formula & system & theory & remark & result \\
\hline
gas-phase reaction Mg(thd)2 + NH3 → Mg(NH2)(thd) + Hthd & thd: 2,2,6,6-tetramethyl-3,5-heptanedionato & r2SCAN-D4//PBE0-D3(BJ) & not checked against measurements & reaction enthalpy at 298 K 197.6 kJ/mol \\
the gas-phase reaction H2O2 → 2 OH & - & RPBE//PBE0-D3(BJ) & not checked against measurements & reaction enthalpy at 298 K 206.0 kJ/mol \\
gas-phase reaction Al(iPr-amd)(CH3)2 → Al(iPr-amd) + C2H6 & iPr-amd: N,N'-diisopropylacetamidinate & RPBE//PBE0-D3(BJ) & not checked against measurements & reaction enthalpy at 298 K 155.2 kJ/mol \\
gas-phase silylation SiH(N(CH3)2)3 + SiH4 → CH3N(CH3)Si(N(CH3)2)(SiH3)N(CH3)CH3 + H2 & - & PBE0-D3(BJ)//ωB97X-D3(BJ) & not checked against measurements & reaction enthalpy at 298 K 11.0 kJ/mol \\
gas-phase reaction SiMe(NMe2)3 + NH3 → Si(NH2)(NMe2)3 + CH4 & - & PBE0-D3(BJ) & - & reaction enthalpy at 298 K -63.4 kJ/mol; reaction entropy at 298 K and 1 bar -6 J/(mol K) \\
gas-phase reaction Al(CH3CH(CH3)O)(CH3)2 + SiH(OSiH3)3 → Al(Si(OSiH3)3)(CH3CH(CH3)O)(CH3) + CH4 & second reactant: a molecular model of a hydride; surface modeled: silica & r2SCAN-D4//ωB97X-D3(BJ) & not checked against measurements & reaction enthalpy at 298 K 4.5 kJ/mol \\
gas-phase reaction HF + Si(CH3)(OSiH3)3 → CH4 + SiF(OSiH3)3 & second reactant: a molecular model of a methyl; surface modeled: a low-k organosilicate & PW6B95-D3(BJ)//ωB97X-D3(BJ) & not checked against measurements & reaction enthalpy at 298 K -146.1 kJ/mol \\
protonolysis reaction TiF$_{4}$(g) + CH$_{3}$OH(g) → Ti(CH$_{3}$O)F$_{3}$(g) + HF(g) & - & ωB97M-V//ωB97X-D3(BJ) & this method missed its lab check on transition metals' reaction enthalpies & reaction enthalpy at 298 K 20.8 kJ/mol; Gibbs energy of reaction at 100 °C and 1 bar 19.1 kJ/mol; Gibbs energy of reaction at 200 °C and 1 bar 19.5 kJ/mol; Gibbs energy of reaction at 300 °C and 1 bar 19.9 kJ/mol; Gibbs energy of reaction at 400 °C and 1 bar 20.4 kJ/mol \\